Computed values

| Compound | Space group | Method | Remark | Result |
|---|---|---|---|---|
| rhombohedral RbScC2O6 | R-3 | r2SCAN+D3(BJ) | - | ΔH_f -2.3 eV atom⁻¹ |
| tetragonal InAsS4 | I-4 | r²SCAN | without LO-TO splitting | maximum zone-center phonon frequency (no LO-TO splitting) 409 1/cm |